Computed values

r²SCAN+rVV10 predicts that a surface O atom (bonded to 3 Hf, and to Hf of the adsorbate; 0.5 Å below the adsorbate-free surface's top heavy atom; one of 2 alike) beside the adsorbed product of the step Hf(NMe2)4 → Hf(NMe2)3* + NMe2* on pristine (-111) facet of m-HfO2 (adsorbed at an areal density of 0.76/nm²) (remark: the product may have lower forms) has a shortest bond length O-Hf of 2.22 Å, a longest bond length O-Hf of 2.36 Å and a bond length O-Hf (to the adsorbate) of 2.28 Å.